DFT results

Formula & Case & Theory & Remark & Eth (thermochemical, 0 K) [eV] \\
\hline
gas-phase dissociative electron attachment e⁻ + RhCp(CO)(N2) → RhCp(N2)⁻ + CO & - & r2SCAN-D4//ωB97X-D3(BJ) & not checked against measurements & 1.12 \\
dissociative electron attachment to gas-phase Co(allyl) yielding allyl⁻ and Co & - & CCSD(T)//ωB97X-D3(BJ) & not checked against measurements & 1.69 \\
IrCl + Cl⁺ + 2e⁻ channel in the electron ionization of gas-phase IrCl2 & - & r2SCAN-D4//ωB97X-D3(BJ) & not checked against measurements & 17.21 \\
F-loss channel forming CrF4⁻ in DEA to gaseous CrF5 & - & ωB97M-V//ωB97X-D3(BJ) & not checked against measurements; far from the other functionals & -2.49 \\
gas-phase dissociative electron attachment e⁻ + GaMe2(NHtBu) → GaMe2 + NHtBu⁻ & - & ωB97M-V//ωB97X-D3(BJ) & not checked against measurements & 2.96 \\
the gas-phase dissociative ionization e⁻ + W(C2Me2)(CO)4 → W(CO)4 + MeC≡CMe⁺ + 2 e⁻ & C2Me2: 2-butyne & B2GP-PLYP-D3(BJ)//ωB97X-D3(BJ) & not checked against measurements & 11.88 \\
gas-phase dissociative electron attachment e⁻ + MoF5(SMe) → MoF4(SMe) + F⁻ & - & ωB97M-V//ωB97X-D3(BJ) & not checked against measurements & -0.44 \\
gas-phase dissociative electron attachment e⁻ + GaHMe2 → GaHMe + CH3⁻ & - & r2SCAN-D4//ωB97X-D3(BJ) & not checked against measurements & 3.11 \\